According to PET-OMat-S (machine-learned potential), GeSi13 in R3m has a softest optical mode frequency at q = 0 (negative if unstable) of 58.28 cm⁻¹, an isotropic average of the lattice thermal conductivity tensor at 300 K of 66.88 W/(m·K), a κ_L perpendicular to c at 300 K of 78.74 W/(m·K), a lattice contribution to the c-axis thermal conductivity at 300 K of 43.18 W/(m·K) and an average lattice thermal conductivity of the isotopically pure crystal at 300 K of 72.74 W/(m·K).
According to PBEsol, KInC₂O₆ in R-3, no. 148 (ε_biax = +1.6% in the (0001) plane, all other strains zero) has a softest optical mode frequency at q = 0 (negative if unstable) of 102.3 cm⁻¹, a mean electronic dielectric constant ε_∞ of 2.777, a direction-averaged n(0) of 1.667 and a birefringence (n_e − n_o) of -0.268.
According to PET-MAD-S 1.6 (machine-learned potential), SrThF₆ in R-3, no. 148 has a softest optical mode frequency at q = 0 (negative if unstable) of 27.04 cm⁻¹.
At the PBEsol level, Li4RaSb2 in R-3m (-1% biaxial strain in the (0001) plane) shows a softest optical mode frequency at q = 0 (negative if unstable) of 59.82 cm⁻¹.
According to HISS, RaS₂ in C2/c, no. 15 has a softest optical mode frequency at q = 0 (negative if unstable) of 52.59 cm⁻¹.
According to r2SCAN, MgGeP₂O₈ in C2/m, no. 12 (uniaxially strained by +2% along [001], zero transverse strain) has a softest optical mode frequency at q = 0 (negative if unstable) of 138.3 cm⁻¹, a mean electronic dielectric constant ε_∞ of 2.887 and a direction-averaged n(0) of 1.699.
According to PBEsol, ordered Pb₂Si₀.₅Ge₂.₅ in Cm, no. 8 (fixed Sn₄SiGe₅ cell) has a softest optical mode frequency at q = 0 (negative if unstable) of 14.94 cm⁻¹.
According to rVV10, Ti2SSeTe2 in Pm has a softest optical mode frequency at q = 0 (negative if unstable) of 84.10 cm⁻¹.
According to PET-OMat-S (machine-learned potential), TaRu₂RhAl₂ in P4mm, no. 99 has a softest optical mode frequency at q = 0 (negative if unstable) of 94.59 cm⁻¹.
At the MACE-MPA-0 (machine-learned potential) level, CsRbThBaS₄ in P2/m, no. 10 shows a softest optical mode frequency at q = 0 (negative if unstable) of 41.52 cm⁻¹.
At the PBE0-1/3 level, In2O3 in Pbcn (-3% biaxial strain in the (010) plane) shows a softest optical mode frequency at q = 0 (negative if unstable) of 103.9 cm⁻¹.
At the PBEsol level, Ga9NAs8 in P31m (+0.8% biaxial strain in the (10-10) plane) (remark: doubtful: differences from other cells or methods may come from unequal k-meshes, smearings or other settings) shows a softest optical mode frequency at q = 0 (negative if unstable) of 54.10 cm⁻¹.
At the r2SCAN level, SrLaO₄ in Cm, no. 8 (+1.5% (100) biaxial strain) shows a softest optical mode frequency at q = 0 (negative if unstable) of 97.76 cm⁻¹.
According to PBEsol0+SOC, ordered Mg₀.₂Cd₀.₈O in I-4, no. 82 (-2.25% [001] uniaxial strain) has a softest optical mode frequency at q = 0 (negative if unstable) of 86.41 cm⁻¹.
At the PET-OMAD-S+D3(BJ) (machine-learned potential) level, BSeCl in Amm2, no. 38 (uniaxially strained by +2% along [010], zero transverse strain) (remark: doubtful: it relaxed to a cell whose proportions differ from the given one's by over 8%) shows a softest optical mode frequency at q = 0 (negative if unstable) of 62.98 cm⁻¹.
At the HSE06 level, YAlO3 in P21/m shows a softest optical mode frequency at q = 0 (negative if unstable) of 94.51 cm⁻¹.